Computed values

formula, case, functional, remark, result
a-InGaZnO (In:Ga:Zn = 2:1:3), "O atom (neighbours Zn at 1.94 Å (which has 4 O), Zn at 1.97 Å (4 O), In at 2.08 Å (5 O), Zn at 2.47 Å (5 O); 3.86 Å from the defect) at an O vacancy (charge +2; the missing O was bonded to 1 In and 3 Zn; nearest metals Zn at 1.9 Å, Zn at 2.1 Å, In at 2.5 Å, Zn at 2.6 Å and Zn at 3.1 Å), broadened by 1 eV, energy scale aligned to the experimental peak of ZnO", LAK with a full core hole on r²SCAN geometries, not checked against measurements; a learned potential made the glass, maximum cross-section σ_max of the 1st of 3 O K-edge absorption peaks 0.75 Mb; absolute height of the 2nd of 3 peaks in the oxygen K-edge absorption spectrum 0.88 Mb; oxygen K-edge X-ray absorption cross section at peak 3 of 3 0.62 Mb
a-In-Zn-O (cation ratio In:Zn = 1:1), "O atom (of a hydroxyl; neighbours In at 2.19 Å (which has 5 O), In at 2.27 Å (6 O), In at 2.29 Å (6 O); H at 0.987 Å; 0.99 Å from the defect) at interstitial H (charge +1; as a hydroxyl; nearest metals In at 2.6 Å, In at 2.7 Å, In at 2.8 Å, Zn at 3.0 Å and In at 3.1 Å), broadened by 1 eV, energy scale aligned to the experimental peak of ZnO", r²SCAN with half a core hole, not checked against measurements; a learned potential made the glass, maximum cross-section σ_max of the 1st of 2 O K-edge absorption peaks 0.65 Mb; absolute height of the 2nd of 2 peaks in the oxygen K-edge absorption spectrum 1.59 Mb
a-InGaZnO (In:Ga:Zn = 3:1:2), "O atom (neighbours Ga at 1.89 Å (which has 5 O), In at 2.14 Å (6 O), In at 2.21 Å (6 O), In at 2.37 Å (5 O)), non-defective cell, melt-quench realization 7, spectrum broadened by 1 eV, photon energies calibrated using the experimental ZnO peak", r²SCAN with half a core hole, not checked against measurements; a learned potential made the glass, maximum cross-section σ_max of the 1st of 2 O K-edge absorption peaks 1.04 Mb; absolute height of the 2nd of 2 peaks in the oxygen K-edge absorption spectrum 1.02 Mb
a-InGaZnO (In:Ga:Zn = 3:2:1), "O atom (of a hydroxyl; neighbours Ga at 1.93 Å (which has 5 O), In at 2.23 Å (6 O); H at 0.987 Å; 0.99 Å from the defect) at interstitial H (charge +1; as a hydroxyl; nearest metals Ga at 2.4 Å, In at 2.6 Å, Ga at 2.7 Å, Ga at 3.1 Å and Ga at 3.2 Å), broadened by 1 eV, energy scale aligned to the experimental peak of ZnO", r²SCAN with half a core hole, not checked against measurements; a learned potential made the glass; includes a lasting rearrangement of the glass, maximum cross-section σ_max of the 1st of 2 O K-edge absorption peaks 0.91 Mb; absolute height of the 2nd of 2 peaks in the oxygen K-edge absorption spectrum 1.45 Mb
a-InGaZnO (In:Ga:Zn = 2:1:2), "O atom (neighbours Ga at 1.88 Å (which has 4 O), Ga at 1.90 Å (4 O), Zn at 2.04 Å (4 O), In at 2.29 Å (5 O)), non-defective cell, melt-quench realization 5, spectrum broadened by 1 eV, photon energies calibrated using the experimental ZnO peak", r²SCAN with a full core hole, not checked against measurements; a learned potential made the glass, maximum cross-section σ_max of the 1st of 2 O K-edge absorption peaks 1.13 Mb; absolute height of the 2nd of 2 peaks in the oxygen K-edge absorption spectrum 1.04 Mb
a-In-Ga-O (cation ratio In:Ga = 2:1), "O atom (neighbours Ga at 1.86 Å (which has 4 O), In at 2.25 Å (5 O), In at 2.35 Å (6 O), In at 2.41 Å (6 O); 2.4 Å from the defect) at an O vacancy (charge 0; the missing O was bonded to 1 In and 2 Ga; nearest metals Ga at 1.7 Å, Ga at 2.0 Å, In at 2.4 Å, In at 2.9 Å and Ga at 3.7 Å), broadened by 1 eV, energy scale aligned to the experimental peak of ZnO", r²SCAN with half a core hole, not checked against measurements; a learned potential made the glass; it may ionize in a larger cell, maximum cross-section σ_max of the 1st of 3 O K-edge absorption peaks 1.52 Mb; absolute height of the 2nd of 3 peaks in the oxygen K-edge absorption spectrum 0.85 Mb; oxygen K-edge X-ray absorption cross section at peak 3 of 3 0.50 Mb
amorphous Ga-Zn oxide (Ga:Zn = 5:1), "O atom (neighbours Ga at 1.82 Å (which has 4 O), Ga at 1.84 Å (4 O), Ga at 1.98 Å (5 O)), defect-free, quenched sample 1, 1 eV broadening, energy scale calibrated to ZnO's measured peak", LAK with a full core hole on r²SCAN geometries, not checked against measurements; a learned potential made the glass, maximum cross-section σ_max of the 1st of 4 O K-edge absorption peaks 0.97 Mb; absolute height of the 2nd of 4 peaks in the oxygen K-edge absorption spectrum 0.91 Mb; oxygen K-edge X-ray absorption cross section at peak 3 of 4 0.93 Mb; oxygen K-edge X-ray absorption cross section at peak 4 of 4 0.75 Mb
a-In-Zn-O (cation ratio In:Zn = 1:5), "O atom (neighbours In at 2.01 Å (which has 4 O), Zn at 2.01 Å (4 O), Zn at 2.12 Å (4 O), Zn at 2.27 Å (4 O); 2.29 Å from the defect) at an O vacancy (charge 0; the missing O was bonded to 1 In and 3 Zn; nearest metals Zn at 1.7 Å, Zn at 1.9 Å, Zn at 2.0 Å, In at 2.6 Å and Zn at 3.1 Å), broadened by 1 eV, energy scale aligned to the experimental peak of ZnO", LAK with a full core hole on r²SCAN geometries, not checked against measurements; a learned potential made the glass; it may ionize in a larger cell, maximum cross-section σ_max of the 1st of 4 O K-edge absorption peaks 0.48 Mb; absolute height of the 2nd of 4 peaks in the oxygen K-edge absorption spectrum 0.84 Mb; oxygen K-edge X-ray absorption cross section at peak 3 of 4 0.65 Mb; oxygen K-edge X-ray absorption cross section at peak 4 of 4 0.64 Mb
reduced-density amorphous InGaZnO4 (ρ = 5.53 g cm⁻³), "mean spectrum of 64 random O atoms, defect-free model, absolute energies fixed by the experimental peak of ZnO, 1 eV broadening applied", LAK with a full core hole on r²SCAN geometries, not checked against measurements; a learned potential made the glass, O K-edge XANES peak cross-section (only peak) 0.92 Mb
a-In-Zn-O (cation ratio In:Zn = 2:1), "O atom (of a hydroxyl; neighbours Zn at 2.00 Å (which has 4 O), In at 2.18 Å (6 O), In at 2.26 Å (6 O); H at 1.011 Å; 1.01 Å from the defect) at interstitial H (charge +1; as a hydroxyl; nearest metals Zn at 2.3 Å, In at 2.6 Å, In at 2.7 Å, In at 2.8 Å and In at 2.8 Å), broadened by 1 eV, energy scale aligned to the experimental peak of ZnO", r²SCAN with a full core hole, not checked against measurements; a learned potential made the glass, maximum cross-section σ_max of the 1st of 2 O K-edge absorption peaks 0.83 Mb; absolute height of the 2nd of 2 peaks in the oxygen K-edge absorption spectrum 1.27 Mb
amorphous In-Ga-Zn oxide (In:Ga:Zn = 1:2:1), "O atom (neighbours Ga at 1.91 Å (which has 3 O), In at 2.09 Å (6 O), In at 2.10 Å (6 O); 3.18 Å from the defect) at an O vacancy (charge 0; the missing O was bonded to 1 In and 2 Ga; nearest metals Ga at 1.5 Å, Ga at 1.8 Å, In at 2.9 Å, In at 2.9 Å and Zn at 3.2 Å), 1 eV broadening, energy scale calibrated to ZnO's measured peak", r²SCAN with half a core hole, not checked against measurements; a learned potential made the glass, maximum cross-section σ_max of the 1st of 2 O K-edge absorption peaks 0.91 Mb; absolute height of the 2nd of 2 peaks in the oxygen K-edge absorption spectrum 0.92 Mb
a-Ga-Zn-O (cation ratio Ga:Zn = 1:2), "mean spectrum of 56 random O atoms, defect-free model, absolute energies fixed by the experimental peak of ZnO, 1 eV broadening applied", r²SCAN with half a core hole, not checked against measurements; a learned potential made the glass, O K-edge XANES peak cross-section (only peak) 1.11 Mb
amorphous Ga-Zn oxide (Ga:Zn = 1:1), "O atom (neighbours Ga at 1.84 Å (which has 4 O), Ga at 1.86 Å (4 O), Zn at 2.02 Å (4 O)), defect-free, quenched sample 2, 1 eV broadening, energy scale calibrated to ZnO's measured peak", r²SCAN with a full core hole, not checked against measurements; a learned potential made the glass, maximum cross-section σ_max of the 1st of 3 O K-edge absorption peaks 1.09 Mb; absolute height of the 2nd of 3 peaks in the oxygen K-edge absorption spectrum 1.06 Mb; oxygen K-edge X-ray absorption cross section at peak 3 of 3 0.36 Mb
a-In-Ga-O (cation ratio In:Ga = 1:2), "O atom (neighbours Ga at 1.75 Å (which has 3 O), In at 2.15 Å (5 O), In at 2.26 Å (7 O); 2.79 Å from the defect) at an O vacancy (charge +2; the missing O was bonded to 2 Ga; nearest metals Ga at 2.2 Å, Ga at 2.7 Å, Ga at 2.9 Å, In at 3.4 Å and In at 3.5 Å), broadened by 1 eV, energy scale aligned to the experimental peak of ZnO", LAK with a full core hole on r²SCAN geometries, not checked against measurements; a learned potential made the glass, oxygen K-edge X-ray absorption cross section at peak 7 of 7 0.43 Mb
a-InGaZnO (In:Ga:Zn = 2:3:1), "O atom (neighbours Ga at 1.82 Å (which has 4 O), Ga at 1.88 Å (4 O), In at 2.23 Å (6 O); 1.76 Å from the defect) at an O vacancy (charge +2; the missing O was bonded to 1 In and 2 Ga; nearest metals Ga at 1.9 Å, Ga at 2.3 Å, In at 2.5 Å, In at 3.0 Å and Ga at 3.2 Å), broadened by 1 eV, energy scale aligned to the experimental peak of ZnO", r²SCAN with a full core hole, not checked against measurements; a learned potential made the glass, maximum cross-section σ_max of the 1st of 3 O K-edge absorption peaks 1.37 Mb; absolute height of the 2nd of 3 peaks in the oxygen K-edge absorption spectrum 0.67 Mb; oxygen K-edge X-ray absorption cross section at peak 3 of 3 0.62 Mb
a-InGaZnO (In:Ga:Zn = 1:4:1), "O atom (of a hydroxyl; neighbours Ga at 1.84 Å (which has 4 O), Zn at 2.05 Å (4 O); H at 0.981 Å; 0.98 Å from the defect) at interstitial H (charge +1; as a hydroxyl; nearest metals Ga at 2.4 Å, Zn at 2.5 Å, Ga at 3.1 Å, Ga at 3.2 Å and Ga at 3.3 Å), broadened by 1 eV, energy scale aligned to the experimental peak of ZnO", r²SCAN with half a core hole, not checked against measurements; a learned potential made the glass; includes a lasting rearrangement of the glass, maximum cross-section σ_max of the 1st of 2 O K-edge absorption peaks 1.24 Mb; absolute height of the 2nd of 2 peaks in the oxygen K-edge absorption spectrum 1.47 Mb
amorphous In-Ga-Zn oxide (In:Ga:Zn = 4:2:3), "mean spectrum of 8 random O atoms, defect-free, quenched sample 5, 1 eV broadening, energy scale calibrated to ZnO's measured peak", LAK with a full core hole on r²SCAN geometries, not checked against measurements; a learned potential made the glass, maximum cross-section σ_max of the 1st of 3 O K-edge absorption peaks 0.92 Mb; absolute height of the 2nd of 3 peaks in the oxygen K-edge absorption spectrum 0.83 Mb; oxygen K-edge X-ray absorption cross section at peak 3 of 3 0.70 Mb
a-InGaZnO (In:Ga:Zn = 1:3:6), "O atom (neighbours Ga at 1.81 Å (which has 4 O), Zn at 1.96 Å (5 O), In at 2.11 Å (6 O)), non-defective cell, melt-quench realization 6, spectrum broadened by 1 eV, photon energies calibrated using the experimental ZnO peak", r²SCAN with half a core hole, not checked against measurements; a learned potential made the glass, maximum cross-section σ_max of the 1st of 3 O K-edge absorption peaks 1.05 Mb; absolute height of the 2nd of 3 peaks in the oxygen K-edge absorption spectrum 0.80 Mb; oxygen K-edge X-ray absorption cross section at peak 3 of 3 0.38 Mb
a-InGaZnO (In:Ga:Zn = 2:1:1), "O atom (of a hydroxyl; neighbours Ga at 1.98 Å (which has 4 O), Zn at 2.26 Å (5 O), In at 2.28 Å (6 O); H at 1.016 Å; 1.02 Å from the defect) at interstitial H (charge +1; as a hydroxyl; nearest metals Ga at 2.3 Å, Zn at 2.5 Å, In at 2.7 Å, Ga at 2.7 Å and Zn at 2.8 Å), broadened by 1 eV, energy scale aligned to the experimental peak of ZnO", r²SCAN with a full core hole, not checked against measurements; a learned potential made the glass, maximum cross-section σ_max of the 1st of 3 O K-edge absorption peaks 1.06 Mb; absolute height of the 2nd of 3 peaks in the oxygen K-edge absorption spectrum 1.53 Mb; oxygen K-edge X-ray absorption cross section at peak 3 of 3 0.40 Mb
a-InGaZnO (In:Ga:Zn = 4:1:1), "O atom (neighbours Ga at 1.90 Å (which has 5 O), Zn at 2.05 Å (4 O), Zn at 2.06 Å (4 O), In at 2.16 Å (7 O)), non-defective cell, melt-quench realization 6, spectrum broadened by 1 eV, photon energies calibrated using the experimental ZnO peak", r²SCAN with a full core hole, not checked against measurements; a learned potential made the glass, maximum cross-section σ_max of the 1st of 5 O K-edge absorption peaks 1.05 Mb; absolute height of the 2nd of 5 peaks in the oxygen K-edge absorption spectrum 0.94 Mb; oxygen K-edge X-ray absorption cross section at peak 3 of 5 0.74 Mb; oxygen K-edge X-ray absorption cross section at peak 4 of 5 0.58 Mb; oxygen K-edge X-ray absorption cross section at peak 5 of 5 0.42 Mb
a-InGaZnO (In:Ga:Zn = 3:1:1), "O atom (neighbours Zn at 1.89 Å (which has 3 O), In at 2.20 Å (6 O), In at 2.23 Å (6 O), In at 2.25 Å (6 O)), non-defective cell, melt-quench realization 5, spectrum broadened by 1 eV, photon energies calibrated using the experimental ZnO peak", r²SCAN with a full core hole, not checked against measurements; a learned potential made the glass, maximum cross-section σ_max of the 1st of 2 O K-edge absorption peaks 1.53 Mb; absolute height of the 2nd of 2 peaks in the oxygen K-edge absorption spectrum 0.75 Mb
a-Ga-Zn-O (cation ratio Ga:Zn = 1:5), "O atom (neighbours Zn at 1.95 Å (which has 5 O), Zn at 1.98 Å (4 O), Zn at 1.99 Å (4 O), Zn at 2.02 Å (4 O)), non-defective cell, melt-quench realization 3, spectrum broadened by 1 eV, photon energies calibrated using the experimental ZnO peak", r²SCAN with a full core hole, not checked against measurements; a learned potential made the glass, maximum cross-section σ_max of the 1st of 3 O K-edge absorption peaks 0.95 Mb; absolute height of the 2nd of 3 peaks in the oxygen K-edge absorption spectrum 0.71 Mb; oxygen K-edge X-ray absorption cross section at peak 3 of 3 0.42 Mb
a-InGaZnO (In:Ga:Zn = 1:1:4), "O atom (neighbours Ga at 1.86 Å (which has 4 O), Zn at 1.93 Å (4 O), In at 2.13 Å (3 O); 2.64 Å from the defect) at an O vacancy (charge 0; the missing O was bonded to 1 In and 2 Zn; nearest metals Zn at 1.6 Å, Zn at 1.7 Å, In at 1.8 Å, Zn at 2.8 Å and In at 3.0 Å), broadened by 1 eV, energy scale aligned to the experimental peak of ZnO", r²SCAN with a full core hole, not checked against measurements; a learned potential made the glass, maximum cross-section σ_max of the 1st of 2 O K-edge absorption peaks 1.15 Mb; absolute height of the 2nd of 2 peaks in the oxygen K-edge absorption spectrum 0.41 Mb
a-In-Ga-O (cation ratio In:Ga = 1:5), "mean spectrum of 64 random O atoms, defect-free model, absolute energies fixed by the experimental peak of ZnO, 1 eV broadening applied", LAK with a full core hole on r²SCAN geometries, not checked against measurements; a learned potential made the glass, O K-edge XANES peak cross-section (only peak) 1.08 Mb
a-InGaZnO (In:Ga:Zn = 1:1:2), "O atom (neighbours Zn at 1.95 Å (which has 4 O), Ga at 1.98 Å (5 O), Zn at 2.08 Å (4 O), In at 2.48 Å (6 O)), non-defective cell, melt-quench realization 6, spectrum broadened by 1 eV, photon energies calibrated using the experimental ZnO peak", r²SCAN with a full core hole, not checked against measurements; a learned potential made the glass, maximum cross-section σ_max of the 1st of 2 O K-edge absorption peaks 1.27 Mb; absolute height of the 2nd of 2 peaks in the oxygen K-edge absorption spectrum 0.40 Mb
amorphous Ga-Zn oxide (Ga:Zn = 2:1), "O atom (of a hydroxyl; neighbours Ga at 1.88 Å (which has 4 O), Zn at 2.02 Å (4 O); H at 0.980 Å; 0.98 Å from the defect) at interstitial H (charge +1; as a hydroxyl; nearest metals Ga at 2.4 Å, Zn at 2.4 Å, Ga at 2.6 Å, Ga at 3.1 Å and Ga at 3.3 Å), 1 eV broadening, energy scale calibrated to ZnO's measured peak", LAK with a full core hole on r²SCAN geometries, not checked against measurements; a learned potential made the glass, maximum cross-section σ_max of the 1st of 4 O K-edge absorption peaks 1.05 Mb; absolute height of the 2nd of 4 peaks in the oxygen K-edge absorption spectrum 1.24 Mb; oxygen K-edge X-ray absorption cross section at peak 3 of 4 0.92 Mb; oxygen K-edge X-ray absorption cross section at peak 4 of 4 0.48 Mb
a-In-Ga-O (cation ratio In:Ga = 3:1), "O atom (neighbours Ga at 1.92 Å (which has 6 O), In at 2.13 Å (6 O), In at 2.20 Å (6 O), In at 2.23 Å (5 O)), non-defective cell, melt-quench realization 6, spectrum broadened by 1 eV, photon energies calibrated using the experimental ZnO peak", LAK with a full core hole on r²SCAN geometries, not checked against measurements; a learned potential made the glass, maximum cross-section σ_max of the 1st of 2 O K-edge absorption peaks 0.79 Mb; absolute height of the 2nd of 2 peaks in the oxygen K-edge absorption spectrum 0.82 Mb